Simulation summary

gaseous Ir(iPr-amd)(C2H4) (name: (N,N'-diisopropylacetamidinato)(ethylene)iridium) was studied in ωB97M-V//ωB97X-D3(BJ), where its Ir 5d contribution to the hole orbital after ionisation without geometry relaxation equals 72 %, its N 2p contribution to the hole orbital after ionisation without geometry relaxation equals 21 % and its root-mean-square radius of the orbital emptied on vertical ionisation equals 1.6 Å.